| Compound | Case | Method | Remark | Quadrupole coupling C_Q of ⁶⁷Zn [MHz] | Field-gradient asymmetry η |
|---|---|---|---|---|---|
| amorphous gallium zinc oxide with an atomic Ga:Zn ratio of 1:2 | Zn atom (with a share of the trapped electrons; neighbours O at 1.96, 2.03 and 2.06 Å; nearest metal Zn at 2.40 Å; 1.92 Å from the defect) at an O vacancy holding one H (charge -1; as H on metal; the missing O was bonded to 1 Ga and 3 Zn; nearest metals Zn at 1.8 Å, Zn at 1.9 Å, Zn at 1.9 Å, Ga at 2.3 Å and Zn at 3.2 Å) | r2SCAN | such values missed their lab check; a learned potential made the glass; metals trap two of the electrons, and in HSE06 such forms are almost never as stable as charge +1 | -18.0 | 0.76 |
| amorphous Ga-Zn oxide (Ga:Zn = 1:5) | Zn atom (bonded to 4 O; 2.56 Å from the defect) at interstitial H (charge +1; as a hydroxyl; nearest metals Zn at 2.4 Å, Zn at 2.6 Å, Zn at 3.1 Å, Ga at 3.1 Å and Zn at 3.1 Å) | r2SCAN | such values missed their lab check; a learned potential made the glass | 17.2 | 0.60 |